DFT results

| Compound | Symmetry | Functional | Remark | Energy of mixing from GaIn3O6 and GaLu3O6 in the R3 structure [meV/atom] |
|---|---|---|---|---|
| GaLu2InO6 | R3 | SCAN | doubtful: it includes the strain energy of another functional's geometry | 1.282 |